DFT results

trigonal CaZn2P2 (space group #164), -3% uniaxial strain along [0001] / r2SCAN meta-GGA / calculated direct band gap: 1.182 eV